Computed values

crystal  space group  functional  electron band mass [m_0]
Ba3SrCo4O12  #25  r2SCAN+U  21.00
SrLaReN4  #11  r²SCAN  1.30
germanium phosphide  #36  r2SCAN+rVV10  0.34
ordered MoTe1.5Se0.5  #187  r2SCAN+rVV10  0.68
C14H6S4  #15  r2SCAN+rVV10  3.80
Cs2MgCd2Te4  #12  r2SCAN+rVV10  0.55
BaGaO(BO3)  #56  r²SCAN  0.53
CaSnN2  #166  r²SCAN  0.21
NH4VP2O7  #14  r2SCAN+U  9.30
NaYZn(SO4)3  R3c  r²SCAN  0.55
K2Pb3Br8  #12  r2SCAN+rVV10  0.55
C36H29N3O8  #1  r2SCAN+rVV10  1.80